{"compound": "an O vacancy in amorphous InGaZnO4 of low density (4.75 g/cm³)", "system": "168-atom sample no. 3, Fermi level at the conduction band minimum, against ½O2", "method": "DD-PBE0", "remark": "a learned potential made the glass; not checked against measurements", "formation energy of the most favorable site in the +2 charge state [eV]": 4.01, "formation energy of the most favorable site in the 0 charge state [eV]": 2.48}
{"compound": "a-SiO2 with OH coverage of 4.1 nm⁻²", "system": "N atom (in a molecule with no bond to the surface; bonded to 2 C and Sn; one of 3 alike) of intact adsorbed Sn(NMe2)4, adsorption density 0.69 nm⁻²", "method": "r2SCAN+rVV10", "remark": "one small patch, and a learned potential made the glass; the surface is metastable, as it has a lower form; at best metastable, as a reacted form is lower", "N–C bond length [angstrom]": 1.45, "N–Sn bond length [angstrom]": 2.01, "vertical position with respect to the top non-H surface atom prior to adsorption [angstrom]": 3.4}
{"compound": "chlorinated m-HfO2(-111) with 9.2 Cl/nm²", "system": "reaction Hf(OCH3)3* + Cl* → Hf vacancy + HfCl(OCH3)3(g) at a top Hf atom (originally bonded to 4 O and 3 Cl), simulation cell with a 1.31 nm² cross-section parallel to the surface", "method": "r2SCAN+rVV10", "remark": "not checked against measurements; includes the strain of a crowded layer; may include a rearrangement of the surface", "desorption energy (E_des) of the etch product [eV]": 3.33}